Computed values

## rhombohedral B2O3 (space group R-3c), nanosheet, thickness of 3 layers
HSE06@PBE results
ionization energy: 8.71 eV

## tetragonal ordered AlP0.5As0.5(100) (space group P-4m2), thickness t = 9.9 Å
GGA-PBE results
ionization energy: 5.44 eV

## CdI2, nanosheet, biaxial strain ε∥ = +1%
HSE06 results
ionization energy: 7.01 eV

## CsNa2BO3 (space group Pmmn), (100) surface, 5.9 Å film
PBE+D3(BJ) results
ionization energy: 2.74 eV